Fe<sub>4</sub>Ni<sub>3</sub>Pt (space group Pmma) / r²SCAN / resistivity times mean free path along worst axis: 11.8 ×10⁻¹⁶ Ω m² / spin polarisation of current: 59 %
Sr<sub>2</sub>Ir<sub>3</sub>AgGa<sub>4</sub> (space group P-4m2) / r²SCAN / resistivity times mean free path along worst axis: 30.0 ×10⁻¹⁶ Ω m²
Sr<sub>3</sub>Pt<sub>4</sub>Si<sub>2</sub> (space group C2/m) / r²SCAN / resistivity times mean free path along worst axis: 139 ×10⁻¹⁶ Ω m²
La<sub>3</sub>Mg<sub>2</sub>Ag<sub>3</sub>In (space group Amm2) / r²SCAN / resistivity times mean free path along worst axis: 27.4 ×10⁻¹⁶ Ω m²
MoCr<sub>2</sub>Ge (space group P4<sub>2</sub>/mmc) / r²SCAN / resistivity times mean free path along worst axis: 17.6 ×10⁻¹⁶ Ω m²
V<sub>2</sub>B (space group Fddd) / r²SCAN / resistivity times mean free path along worst axis: 45.0 ×10⁻¹⁶ Ω m²
SrPd<sub>3</sub>As<sub>2</sub> (space group C2/m) / r²SCAN / resistivity times mean free path along worst axis: 29.2 ×10⁻¹⁶ Ω m²
Ba<sub>2</sub>CaIr<sub>4</sub>Ge<sub>4</sub> (space group Cmcm) / r²SCAN / resistivity times mean free path along worst axis: 93.6 ×10⁻¹⁶ Ω m²
HfNbN2 (space group Pbcm) / r²SCAN / resistivity times mean free path along worst axis: 68.8 ×10⁻¹⁶ Ω m²
Cr<sub>5</sub>Te<sub>6</sub>Se<sub>2</sub> (space group C2/m) / r²SCAN / resistivity times mean free path along worst axis: 49.1 ×10⁻¹⁶ Ω m² / spin polarisation of current: 41 %
La<sub>2</sub>Mg<sub>3</sub>Ag<sub>2</sub> (space group C2/m) / r²SCAN / resistivity times mean free path along worst axis: 23.3 ×10⁻¹⁶ Ω m²
LaAl<sub>2</sub>Ge<sub>2</sub> (space group P-3m1) / r²SCAN / resistivity times mean free path along worst axis: 71.7 ×10⁻¹⁶ Ω m²